Calculated properties

InAlP2 in P-4m2, Nb on In's site / DD-RSH-CAM / distance from the Nb atom to its nearest neighbour, P (charge +2): 2.40 Å / displacement of the Nb atom from the lattice site (charge +2): 0.03 Å / distance from the Nb atom to its nearest neighbour, P (charge +1): 2.44 Å / displacement of the Nb atom from the lattice site (charge +1): 0.02 Å / distance from the Nb atom to its nearest neighbour, P (charge 0): 2.46 Å / displacement of the Nb atom from the lattice site (charge 0): 0.01 Å